1. Mg2Pb2SSe3 [P3m1]: r2SCAN volume 31.3 Å³/atom
2. tetragonal Al4As2NSb [#121], at p = 0.5 GPa: EV93 mean electronic relative permittivity 10.28, long-wavelength refractive index (mean over directions) 3.205
3. hexagonal CGeTaZr [#187]: PBEsol (remark: without LO-TO splitting) highest zone-center phonon 611 cm-1
4. orthorhombic Al6AsP5 [#21], uniaxially strained by +2.4% along [010]: BEEF-vdW volume 21.5 Å³/atom